DFT results

- amorphous InGaZnO4 (quenching rate = 270 K/ps) with one O atom replaced by N, at an O site originally bonded to Zn at 1.89 Å, Zn at 1.95 Å, Zn at 2.10 Å, In at 2.17 Å: DFT-r2SCAN (remark: a learned potential made the glass; not checked against measurements, and a related check on crystals missed; a single hole may be bound too weakly; one site in one model) effective correlation energy U -0.08 eV